Relaxed structures from a DFT study of a Si dangling bond (backed by three C) near the interface of SiO2 on the polar faces of 4H-SiC (model 3)

They can include metastable forms and reference structures, such as a clean host or a free molecule. Learned potentials proposed many of the starting structures, and made any amorphous part.

A reaction's end (C91ClH8O62Si119, net moment 1 μB), relaxed in r2SCAN:
281
Lattice="11.0972 0 0 -0.4268 11.089 0 -0.2774 0.1456 26.3739" pbc="T T T"
C 4.129 4.499 0.6
C 3.279 7.487 0.584
C 0.04 0.056 0.732
C 8.035 0.79 0.657
C 5.031 1.529 0.684
C 1.961 2.187 0.736
C 10.131 3.016 0.713
C 7.138 3.766 0.667
C 1.158 5.225 0.73
C 6.316 6.712 0.749
C 5.512 9.649 0.666
C 9.3 5.971 0.78
C 0.336 8.177 0.776
C 8.512 8.986 0.808
C 2.417 10.413 0.826
Si 3.718 2.755 1.221
Si 9.774 1.267 1.258
Si 6.74 2.03 1.294
Si 0.728 3.502 1.319
Si 8.851 4.246 1.307
Si 5.854 4.984 1.293
Si 2.869 5.742 1.254
Si 8.032 7.207 1.33
Si 5.016 7.945 1.29
Si 4.191 10.888 1.267
Si -0.102 6.46 1.352
Si 2.031 8.661 1.36
Si 10.231 9.45 1.391
Si 7.176 10.188 1.356
Si 1.626 0.548 1.604
C 9.73 1.28 3.185
C 6.728 2.025 3.185
C 3.723 2.764 3.151
C 0.748 3.503 3.214
C 8.856 4.241 3.202
C 5.861 4.984 3.183
C 2.885 5.734 3.167
C -0.096 6.464 3.237
C 8.018 7.221 3.217
C 5.011 7.945 3.187
C 2.04 8.67 3.248
C 7.166 10.167 3.228
C 4.169 10.892 3.184
C 10.178 9.43 3.269
C 1.615 0.548 3.395
Si 6.301 0.302 3.834
Si 8.44 2.513 3.822
Si 5.437 3.26 3.805
Si 2.459 4.005 3.814
Si 10.566 4.74 3.846
Si 7.578 5.479 3.824
Si 4.585 6.219 3.819
Si 6.725 8.437 3.835
Si 3.743 9.173 3.847
Si 3.344 1.052 3.871
Si 0.312 1.798 3.891
Si 1.611 6.948 3.858
Si 9.727 7.7 3.865
Si 0.768 9.891 3.931
Si 8.88 10.657 3.858
C 6.3 0.3 5.729
C 8.436 2.517 5.722
C 5.442 3.261 5.707
C 2.462 4.005 5.72
C 10.572 4.745 5.742
C 7.577 5.481 5.722
C 4.586 6.222 5.717
C 6.721 8.433 5.73
C 3.739 9.179 5.744
C 3.329 1.051 5.758
C 0.32 1.793 5.772
C 1.611 6.956 5.752
C 9.72 7.7 5.757
C 0.761 9.907 5.805
C 8.869 10.653 5.752
Si 6.723 2.028 6.338
Si 8.863 4.249 6.345
Si 5.865 4.989 6.337
Si 1.611 0.559 6.392
Si 9.713 1.291 6.371
Si 3.741 2.779 6.357
Si 0.758 3.519 6.373
Si 2.887 5.726 6.364
Si -0.096 6.47 6.377
Si 8.007 7.206 6.356
Si 5.013 7.942 6.359
Si 2.041 8.675 6.398
Si 10.143 9.421 6.399
Si 7.156 10.155 6.358
Si 4.171 10.9 6.371
C 9.715 1.288 8.247
C 6.719 2.026 8.222
C 3.732 2.779 8.241
C 8.869 4.255 8.227
C 5.86 4.991 8.225
C 8.011 7.21 8.242
C 5.007 7.94 8.249
C 7.154 10.148 8.246
C 1.604 0.561 8.287
C 0.76 3.52 8.263
C 2.882 5.73 8.257
C -0.092 6.481 8.27
C 2.034 8.681 8.289
C 10.143 9.427 8.291
C 4.161 10.899 8.254
Si 7.154 3.761 8.827
Si 10.988 0.066 8.917
Si 8.005 0.79 8.852
Si 5.001 1.544 8.864
Si 2.039 2.29 8.911
Si 10.145 3.013 8.865
Si 4.15 4.496 8.881
Si 1.18 5.245 8.903
Si 9.296 5.986 8.87
Si 6.303 6.718 8.857
Si 3.304 7.445 8.914
Si 0.327 8.203 8.935
Si 8.44 8.924 8.908
Si 5.442 9.664 8.875
Si 2.455 10.408 8.908
C 7.998 0.781 10.724
C 4.989 1.543 10.749
C 10.144 3.007 10.744
C 7.157 3.765 10.693
C 6.307 6.723 10.735
C 10.98 0.078 10.827
C 2.04 2.298 10.821
C 4.14 4.498 10.777
C 1.173 5.25 10.806
C 9.311 5.993 10.758
C 3.292 7.441 10.826
C 8.447 8.917 10.824
C 5.436 9.659 10.76
C 2.449 10.413 10.803
C 0.33 8.22 10.859
Si 6.717 2.032 11.277
Si 8.875 4.257 11.307
Si 5.868 4.994 11.303
Si 1.603 0.568 11.432
Si 9.663 1.308 11.412
Si 0.734 3.526 11.409
Si -0.092 6.487 11.449
Si 8.012 7.169 11.416
Si 5.016 7.929 11.385
Si 7.145 10.152 11.378
Si 4.164 10.9 11.385
Si 3.755 2.788 11.464
Si 2.867 5.712 11.475
Si 2.044 8.705 11.488
Si 10.142 9.453 11.497
C 6.711 2.014 13.087
C 8.9 4.273 13.132
C 5.849 5.001 13.12
C 1.603 0.601 13.314
C 9.612 1.324 13.329
C 0.704 3.534 13.293
C 8.007 7.125 13.348
C 5.02 7.896 13.259
C 7.128 10.132 13.252
C 4.18 10.895 13.267
C 3.787 2.793 13.447
C 2.859 5.691 13.443
C -0.067 6.497 13.376
C 2.073 8.732 13.426
C 10.146 9.492 13.471
Si 6.308 0.353 13.77
Si 0.237 1.806 13.832
Si 6.727 8.378 13.836
Si 3.356 1.035 13.921
Si 8.279 2.669 13.854
Si 5.641 3.314 13.889
Si 10.506 4.771 13.897
Si 7.526 5.276 13.881
Si 4.629 6.155 13.868
Si 9.701 7.705 13.918
Si 2.384 3.925 14.047
Si 1.641 7.01 14.044
Si 3.847 9.175 13.962
Si 8.76 10.702 13.983
Si 0.808 10.009 14.067
C 7.158 3.741 15.108
O 6.396 0.587 15.386
O 0.096 1.853 15.444
O 3.425 0.849 15.544
O 10.211 4.859 15.529
O 4.865 5.957 15.478
O 6.698 8.282 15.459
O 4.215 9.151 15.595
O 8.418 10.796 15.599
O 2.045 3.633 15.678
O 1.718 7.198 15.682
O 1.031 10.248 15.705
H 9.57 8.008 15.823
H 7.163 3.735 16.193
Si 7.075 11.156 16.45
Si 1.013 2.631 16.519
Si 5.547 8.769 16.493
Si 2.409 0.16 16.602
Si 10.512 4.858 17.124
Si 4.711 6.068 17.076
Cl 9.579 8.489 17.128
Si 1.835 6.757 17.24
O 1.709 1.438 17.341
O 6.281 9.988 17.268
O 7.868 1.248 17.471
O -0.017 3.391 17.502
O 0.608 5.817 17.541
O 3.173 5.903 17.474
O 5.219 7.554 17.507
O 5.493 4.876 17.815
O 2.724 10.516 17.824
O 9.328 5.425 18.067
O 1.796 7.846 18.431
Si 7.583 1.69 18.978
O 7.008 3.196 19.047
Si 5.689 4.113 19.227
Si 2.576 10.504 19.441
Si 9.636 6.196 19.491
O 4.434 3.171 19.635
O 10.536 7.554 19.604
O 6.524 0.681 19.697
O 8.981 1.64 19.797
Si 0.921 8.192 19.763
O 3.821 9.579 19.942
O 1.149 9.81 19.857
O 8.178 6.596 20.041
O 3.069 0.913 20.074
O 10.42 5.061 20.369
O 5.926 5.225 20.373
O 5.917 7.88 20.501
Si 3.835 2.165 20.77
Si 6.766 6.538 20.805
Si 4.795 8.914 21.05
O 1.437 7.622 21.195
Si 6.274 0.594 21.31
Si 9.046 1.676 21.406
O 5.027 1.546 21.681
O 2.901 3.016 21.773
O 5.576 10.154 21.762
O 9.411 3.15 21.916
Si 10.356 4.454 21.858
O 10.125 0.627 21.983
O 7.601 1.212 21.999
O 2.816 5.662 22.114
O 3.884 8.075 22.08
Si 2.521 7.244 22.321
O 7.091 6.384 22.39
O 0.693 4.125 22.501
Si 2.298 4.226 22.65
O 9.643 5.568 22.765
O 8.746 9.622 23.25
Si 8.258 5.995 23.43
Si 9.508 11.042 23.432
O 2.036 7.579 23.869
O -0.119 11.015 24.101
O 2.718 4.17 24.23
O 8.67 7.272 24.314
Si 8.062 8.735 24.418
O 9.038 0.822 24.452
O 7.789 4.903 24.497
O 6.455 8.616 24.519
O 5.292 4.131 24.601
O 7.152 2.428 24.655
O 3.964 9.114 24.685
O 5.965 11.104 24.655
O 4.097 6.404 24.761
Si 3.931 4.82 25.109
Si 3.183 7.728 25.055
Si 7.602 0.989 25.177
Si 6.77 3.875 25.189
Si 5.391 9.676 25.184
Si 0.826 0.392 25.549
O 1.365 1.967 25.689
O 8.546 9.44 25.783
O 1.75 10.549 25.775
H 4.76 1.657 25.959
H 9.886 3.187 25.988
H 0.829 5.366 26.004
H 6.056 6.857 26.027
H 9.057 6.132 26.065
H 0.058 8.334 26.052

A reaction's end (C91ClH8O62Si119, net moment 1 μB), relaxed in r2SCAN:
281
Lattice="11.0972 0 0 -0.4268 11.089 0 -0.2774 0.1456 26.3739" pbc="T T T"
C 4.122 4.501 0.596
C 3.271 7.49 0.576
C 0.035 0.057 0.736
C 8.03 0.793 0.66
C 5.026 1.529 0.686
C 1.956 2.188 0.739
C 10.126 3.017 0.716
C 7.132 3.767 0.669
C 1.151 5.225 0.731
C 6.309 6.713 0.747
C 5.506 9.649 0.663
C 9.294 5.971 0.782
C 0.33 8.177 0.779
C 8.507 8.988 0.808
C 2.413 10.414 0.83
Si 3.713 2.756 1.222
Si 9.769 1.267 1.262
Si 6.734 2.031 1.298
Si 0.723 3.502 1.322
Si 8.846 4.246 1.31
Si 5.847 4.986 1.294
Si 2.862 5.744 1.252
Si 8.026 7.208 1.331
Si 5.009 7.945 1.287
Si 4.187 10.888 1.269
Si -0.108 6.46 1.355
Si 2.026 8.662 1.362
Si 10.226 9.45 1.394
Si 7.171 10.189 1.357
Si 1.622 0.548 1.608
C 9.726 1.279 3.189
C 6.723 2.025 3.188
C 3.718 2.764 3.152
C 0.743 3.502 3.217
C 8.851 4.24 3.205
C 5.855 4.984 3.184
C 2.88 5.734 3.166
C -0.101 6.463 3.24
C 8.012 7.22 3.217
C 5.005 7.944 3.185
C 2.035 8.669 3.249
C 7.161 10.167 3.229
C 4.165 10.891 3.186
C 10.173 9.429 3.272
C 1.61 0.547 3.398
Si 6.296 0.301 3.837
Si 8.435 2.512 3.826
Si 5.432 3.259 3.808
Si 2.454 4.004 3.816
Si 10.561 4.739 3.849
Si 7.572 5.478 3.826
Si 4.579 6.219 3.82
Si 6.719 8.435 3.837
Si 3.738 9.172 3.849
Si 3.34 1.051 3.873
Si 0.307 1.797 3.895
Si 1.606 6.947 3.86
Si 9.722 7.699 3.868
Si 0.763 9.889 3.934
Si 8.875 10.656 3.861
C 6.296 0.297 5.731
C 8.432 2.515 5.726
C 5.438 3.259 5.709
C 2.457 4.003 5.722
C 10.568 4.742 5.745
C 7.573 5.478 5.723
C 4.582 6.219 5.718
C 6.717 8.43 5.732
C 3.735 9.176 5.746
C 3.325 1.048 5.761
C 0.316 1.791 5.776
C 1.606 6.953 5.754
C 9.715 7.698 5.76
C 0.756 9.904 5.808
C 8.864 10.65 5.755
Si 6.719 2.025 6.342
Si 8.859 4.246 6.349
Si 5.861 4.986 6.34
Si 1.606 0.556 6.396
Si 9.708 1.288 6.375
Si 3.736 2.776 6.36
Si 0.753 3.517 6.378
Si 2.882 5.723 6.367
Si -0.1 6.467 6.381
Si 8.003 7.202 6.359
Si 5.009 7.938 6.362
Si 2.036 8.672 6.401
Si 10.139 9.418 6.404
Si 7.151 10.152 6.361
Si 4.167 10.897 6.374
C 6.716 2.022 8.225
C 3.728 2.774 8.243
C 8.866 4.251 8.233
C 5.857 4.987 8.227
C 8.008 7.205 8.244
C 7.15 10.144 8.249
C 1.6 0.557 8.29
C 9.711 1.284 8.252
C 0.756 3.516 8.269
C 2.876 5.725 8.259
C -0.096 6.477 8.274
C 5.004 7.935 8.251
C 2.029 8.677 8.291
C 10.139 9.422 8.296
C 4.156 10.894 8.257
Si 7.15 3.756 8.831
Si 10.984 0.062 8.924
Si 8.003 0.786 8.857
Si 4.998 1.539 8.865
Si 2.035 2.284 8.915
Si 10.141 3.007 8.871
Si 4.148 4.491 8.881
Si 1.173 5.242 8.911
Si 9.293 5.982 8.877
Si 6.301 6.714 8.861
Si 3.3 7.44 8.915
Si 0.323 8.197 8.941
Si 8.435 8.919 8.911
Si 5.438 9.659 8.877
Si 2.451 10.404 8.912
C 7.996 0.775 10.731
C 4.987 1.538 10.749
C 7.154 3.759 10.696
C 6.307 6.718 10.741
C 10.976 0.073 10.835
C 2.036 2.289 10.825
C 10.14 2.999 10.752
C 4.139 4.492 10.774
C 1.166 5.245 10.815
C 9.309 5.988 10.766
C 3.289 7.435 10.824
C 8.442 8.91 10.823
C 5.433 9.652 10.762
C 2.445 10.408 10.806
C 0.326 8.213 10.866
Si 6.714 2.026 11.281
Si 8.871 4.251 11.312
Si 5.866 4.989 11.306
Si 1.599 0.558 11.447
Si 9.661 1.3 11.427
Si 0.731 3.516 11.415
Si 8.011 7.166 11.427
Si 5.011 7.922 11.386
Si 7.142 10.144 11.382
Si 4.161 10.894 11.385
Si 3.753 2.783 11.462
Si 2.866 5.704 11.47
Si -0.097 6.482 11.469
Si 2.042 8.7 11.491
Si 10.135 9.449 11.497
C 6.708 2.006 13.091
C 8.897 4.264 13.135
C 5.85 4.996 13.124
C 1.599 0.577 13.331
C 0.703 3.519 13.295
C 5.015 7.887 13.26
C 7.122 10.122 13.256
C 4.179 10.89 13.266
C 9.609 1.314 13.355
C 3.785 2.789 13.436
C 2.86 5.678 13.421
C -0.078 6.495 13.415
C 8.016 7.124 13.36
C 2.085 8.72 13.424
C 10.119 9.481 13.452
Si 6.306 0.345 13.769
Si 6.719 8.367 13.838
Si 3.355 1.032 13.913
Si 0.243 1.791 13.854
Si 8.275 2.663 13.862
Si 5.638 3.308 13.889
Si 10.505 4.75 13.903
Si 7.527 5.272 13.886
Si 4.622 6.144 13.867
Si 2.385 3.922 14.036
Si 1.661 6.998 14.049
Si 9.696 7.712 13.971
Si 3.845 9.171 13.959
Si 8.753 10.683 13.991
Si 0.797 9.964 14.108
C 7.153 3.735 15.111
H 0.276 8.469 15.194
O 6.416 0.565 15.386
O 3.471 0.894 15.539
O 0.123 1.856 15.471
O 10.216 4.759 15.535
O 4.834 5.931 15.482
O 6.653 8.262 15.458
O 4.196 9.166 15.595
O 8.432 10.721 15.623
O 2.058 3.656 15.673
O 1.909 7.121 15.685
O 1.06 10.325 15.738
Cl 9.565 7.773 16.066
H 7.16 3.727 16.196
Si 7.082 11.118 16.45
Si 1.043 2.653 16.53
Si 5.514 8.758 16.493
Si 2.47 0.217 16.611
Si 10.528 4.851 17.12
Si 4.726 6.032 17.084
Si 1.912 6.702 17.25
O 6.279 9.959 17.275
O 1.774 1.487 17.361
O 7.881 1.214 17.464
O 0.03 3.407 17.54
O 0.612 5.846 17.49
O 5.183 7.539 17.503
O 3.211 5.809 17.558
O 5.571 4.868 17.8
O 2.799 10.559 17.815
O 9.351 5.427 18.075
O 1.863 7.83 18.408
Si 7.605 1.659 18.97
O 7.06 3.176 19.047
Si 5.75 4.106 19.215
O 10.541 7.629 19.413
Si 2.619 10.53 19.424
Si 9.662 6.247 19.467
O 4.486 3.178 19.627
O 6.534 0.67 19.698
Si 0.941 8.213 19.698
O 9.008 1.58 19.777
O 1.184 9.827 19.795
O 3.853 9.599 19.93
O 8.213 6.664 20.03
O 3.097 0.93 20.077
O 5.994 5.226 20.352
O 10.474 5.178 20.392
O 5.923 7.881 20.514
Si 3.871 2.183 20.764
Si 6.8 6.554 20.797
Si 4.802 8.923 21.05
O 1.388 7.64 21.158
Si 6.291 0.596 21.312
Si 9.067 1.68 21.384
O 5.052 1.557 21.684
O 2.937 3.046 21.754
O 9.414 3.184 21.817
Si 10.373 4.477 21.842
O 5.585 10.158 21.772
O 10.148 0.658 22.002
O 7.624 1.22 21.988
O 3.849 8.094 22.049
O 2.777 5.687 22.091
Si 2.482 7.27 22.292
O 7.128 6.386 22.378
O 0.7 4.096 22.475
Si 2.301 4.238 22.632
O 9.664 5.547 22.802
O 8.738 9.641 23.248
Si 8.273 5.998 23.44
Si 9.507 11.057 23.44
O 2.021 7.602 23.849
O -0.122 11.01 24.11
O 2.717 4.181 24.212
O 8.682 7.285 24.308
Si 8.061 8.744 24.415
O 9.039 0.837 24.46
O 7.779 4.917 24.506
O 6.455 8.616 24.514
O 5.287 4.141 24.6
O 7.146 2.434 24.654
O 4.079 6.41 24.749
O 3.963 9.117 24.674
O 5.968 11.105 24.654
Si 3.17 7.737 25.041
Si 3.924 4.827 25.104
Si 7.598 0.995 25.181
Si 6.763 3.881 25.192
Si 5.389 9.677 25.181
Si 0.823 0.392 25.555
O 1.362 1.968 25.692
O 8.54 9.447 25.783
O 1.747 10.549 25.779
H 4.756 1.658 25.961
H 9.882 3.186 25.991
H 0.819 5.365 26.006
H 6.051 6.856 26.026
H 9.053 6.131 26.067
H 0.051 8.334 26.054

A reaction's end (C91ClH7O62Si119), relaxed in r2SCAN:
280
Lattice="11.0972 0 0 -0.4268 11.089 0 -0.2774 0.1456 26.3739" pbc="T T T"
C 4.122 4.5 0.597
C 3.271 7.488 0.578
C 0.036 0.056 0.738
C 8.03 0.791 0.662
C 5.027 1.529 0.688
C 1.956 2.187 0.741
C 10.127 3.016 0.718
C 7.133 3.767 0.67
C 1.152 5.225 0.733
C 6.31 6.712 0.749
C 5.506 9.648 0.665
C 9.295 5.97 0.783
C 0.33 8.176 0.78
C 8.507 8.987 0.81
C 2.413 10.414 0.831
Si 3.714 2.755 1.224
Si 9.769 1.267 1.264
Si 6.735 2.03 1.3
Si 0.724 3.501 1.324
Si 8.847 4.246 1.311
Si 5.848 4.985 1.295
Si 2.863 5.743 1.254
Si 8.027 7.208 1.332
Si 5.01 7.944 1.289
Si 4.187 10.888 1.271
Si -0.107 6.46 1.357
Si 2.026 8.661 1.363
Si 10.227 9.45 1.396
Si 7.171 10.188 1.359
Si 1.623 0.547 1.609
C 9.727 1.279 3.19
C 6.725 2.024 3.19
C 3.72 2.764 3.155
C 0.745 3.502 3.219
C 8.852 4.24 3.206
C 5.857 4.984 3.185
C 2.882 5.733 3.168
C -0.099 6.462 3.242
C 8.014 7.22 3.219
C 5.007 7.944 3.188
C 7.163 10.166 3.231
C 4.167 10.891 3.188
C 2.037 8.668 3.251
C 10.175 9.428 3.274
C 1.612 0.546 3.4
Si 6.299 0.301 3.839
Si 8.437 2.512 3.827
Si 5.435 3.259 3.81
Si 2.456 4.004 3.818
Si 7.574 5.478 3.828
Si 4.581 6.218 3.822
Si 6.721 8.435 3.839
Si 3.342 1.051 3.875
Si 0.309 1.796 3.896
Si 10.563 4.739 3.851
Si 1.608 6.946 3.862
Si 9.724 7.699 3.87
Si 3.74 9.171 3.851
Si 0.765 9.889 3.935
Si 8.877 10.656 3.863
C 6.299 0.297 5.734
C 8.435 2.515 5.728
C 5.441 3.259 5.712
C 2.46 4.003 5.724
C 10.571 4.742 5.747
C 7.576 5.478 5.726
C 4.585 6.219 5.721
C 6.72 8.43 5.734
C 3.738 9.176 5.748
C 3.328 1.048 5.763
C 0.319 1.791 5.778
C 1.609 6.953 5.756
C 9.718 7.698 5.762
C 0.76 9.904 5.81
C 8.867 10.65 5.757
Si 6.722 2.026 6.344
Si 5.864 4.987 6.343
Si 1.61 0.556 6.397
Si 9.711 1.288 6.377
Si 3.74 2.777 6.362
Si 0.756 3.517 6.379
Si 8.862 4.246 6.351
Si 2.885 5.723 6.369
Si -0.097 6.467 6.383
Si 8.006 7.203 6.362
Si 5.012 7.938 6.365
Si 2.039 8.672 6.403
Si 10.142 9.418 6.405
Si 7.155 10.152 6.364
Si 4.17 10.897 6.376
C 6.719 2.023 8.227
C 3.733 2.776 8.245
C 8.87 4.252 8.235
C 5.862 4.989 8.231
C 8.012 7.206 8.248
C 1.605 0.557 8.292
C 9.715 1.284 8.253
C 0.76 3.517 8.27
C 2.881 5.726 8.263
C -0.092 6.477 8.276
C 5.008 7.936 8.255
C 2.033 8.677 8.294
C 10.144 9.422 8.298
C 7.155 10.144 8.252
C 4.161 10.894 8.259
Si 7.154 3.757 8.834
Si 10.988 0.062 8.924
Si 8.006 0.786 8.858
Si 5.002 1.539 8.868
Si 2.039 2.286 8.915
Si 10.145 3.008 8.872
Si 4.152 4.492 8.886
Si 1.178 5.243 8.912
Si 9.297 5.983 8.88
Si 6.306 6.715 8.866
Si 3.305 7.441 8.919
Si 0.328 8.198 8.943
Si 8.441 8.919 8.915
Si 5.443 9.66 8.88
Si 2.456 10.404 8.913
C 8 0.775 10.731
C 7.159 3.76 10.698
C 6.314 6.72 10.747
C 10.981 0.072 10.835
C 4.992 1.538 10.752
C 2.043 2.293 10.824
C 10.145 3 10.752
C 4.144 4.494 10.78
C 1.172 5.247 10.817
C 9.314 5.989 10.769
C 3.295 7.436 10.83
C 8.451 8.912 10.83
C 5.439 9.653 10.766
C 2.451 10.408 10.808
C 0.331 8.213 10.866
Si 6.719 2.027 11.283
Si 8.876 4.252 11.314
Si 5.872 4.99 11.311
Si 1.605 0.563 11.437
Si 9.664 1.3 11.423
Si 0.737 3.519 11.415
Si 8.02 7.167 11.435
Si 5.018 7.924 11.391
Si 7.149 10.145 11.386
Si 4.167 10.895 11.388
Si 3.759 2.783 11.467
Si 2.87 5.705 11.478
Si -0.092 6.483 11.47
Si 2.046 8.699 11.493
Si 10.145 9.448 11.505
C 6.713 2.007 13.093
C 8.903 4.265 13.137
C 5.857 4.998 13.128
C 1.606 0.593 13.319
C 9.613 1.312 13.347
C 0.708 3.524 13.294
C 5.021 7.89 13.265
C 7.133 10.123 13.261
C 4.185 10.889 13.269
C 3.792 2.788 13.447
C 2.864 5.681 13.438
C -0.073 6.497 13.409
C 8.027 7.128 13.373
C 2.075 8.724 13.431
C 10.149 9.476 13.468
Si 6.313 0.345 13.771
Si 0.241 1.798 13.843
Si 6.728 8.37 13.846
Si 3.36 1.031 13.916
Si 8.281 2.662 13.862
Si 5.646 3.309 13.894
Si 10.511 4.755 13.903
Si 7.536 5.274 13.892
Si 4.631 6.148 13.872
Si 2.388 3.917 14.048
Si 9.711 7.712 13.988
Si 3.846 9.17 13.965
Si 8.768 10.682 13.998
Si 1.655 6.998 14.05
Si 0.808 10 14.07
C 7.162 3.735 15.114
O 6.416 0.569 15.388
O 3.432 0.851 15.539
O 0.106 1.845 15.457
O 10.227 4.763 15.533
O 4.856 5.946 15.484
O 6.667 8.274 15.467
O 4.2 9.161 15.6
O 8.436 10.733 15.627
O 2.053 3.626 15.681
O 1.815 7.167 15.684
O 1.031 10.244 15.711
Cl 9.693 7.816 16.055
H 7.168 3.726 16.2
Si 1.024 2.626 16.529
Si 5.524 8.765 16.5
Si 7.085 11.128 16.453
Si 2.42 0.158 16.595
Si 10.527 4.841 17.122
Si 4.722 6.051 17.084
Si 1.876 6.722 17.24
O 1.723 1.43 17.345
O 6.281 9.97 17.28
O 7.88 1.226 17.466
O 0.011 3.384 17.532
O 0.623 5.81 17.518
O 3.196 5.849 17.515
O 5.196 7.549 17.513
O 5.543 4.877 17.811
O 2.752 10.518 17.808
O 9.342 5.421 18.065
O 1.832 7.833 18.413
Si 7.596 1.669 18.972
O 7.04 3.183 19.046
Si 5.727 4.108 19.22
O 10.517 7.618 19.425
Si 2.594 10.517 19.421
Si 9.643 6.233 19.462
O 4.465 3.173 19.624
O 6.528 0.673 19.695
Si 0.916 8.205 19.71
O 8.995 1.599 19.785
O 1.163 9.819 19.817
O 3.838 9.595 19.924
O 8.189 6.643 20.02
O 3.081 0.924 20.06
O 5.968 5.22 20.367
O 10.451 5.159 20.387
O 5.907 7.875 20.513
Si 3.851 2.174 20.758
Si 6.783 6.547 20.798
Si 4.787 8.92 21.045
O 1.369 7.625 21.166
Si 6.278 0.593 21.308
Si 9.052 1.682 21.392
O 5.033 1.548 21.677
O 2.92 3.036 21.752
O 9.401 3.181 21.842
Si 10.362 4.474 21.845
O 5.573 10.154 21.765
O 10.134 0.656 22.001
O 7.608 1.217 21.991
O 3.832 8.095 22.046
O 2.774 5.681 22.093
Si 2.471 7.263 22.294
O 7.121 6.391 22.379
O 0.691 4.1 22.477
Si 2.293 4.233 22.631
O 9.658 5.555 22.798
O 8.741 9.636 23.251
Si 8.267 5.999 23.439
Si 9.504 11.055 23.44
O 2.016 7.596 23.853
O -0.123 11.015 24.109
O 2.715 4.176 24.211
O 8.676 7.281 24.315
Si 8.06 8.742 24.418
O 9.035 0.832 24.461
O 7.775 4.914 24.502
O 6.454 8.617 24.517
O 5.285 4.136 24.602
O 7.146 2.432 24.657
O 4.078 6.406 24.749
O 3.962 9.113 24.676
O 5.963 11.104 24.657
Si 3.169 7.733 25.042
Si 3.921 4.823 25.103
Si 7.596 0.993 25.182
Si 6.762 3.879 25.192
Si 5.386 9.676 25.183
Si 0.823 0.393 25.556
O 1.362 1.968 25.695
O 8.54 9.445 25.785
O 1.747 10.549 25.78
H 4.757 1.657 25.963
H 9.882 3.186 25.993
H 0.82 5.364 26.008
H 6.052 6.855 26.028
H 9.054 6.131 26.069
H 0.052 8.333 26.056
